Ga2Al2P3Sb (Pm) / GFN1-xTB (tight binding) / Debye temperature ΘD from the average sound velocity: 354.5 K
Sr2ZrTiO6 (Fm-3m), -1% biaxial strain in the (111) plane / PET-OMat-S+D3(BJ) (machine-learned potential) / mean atomic volume: 13 Å³ per atom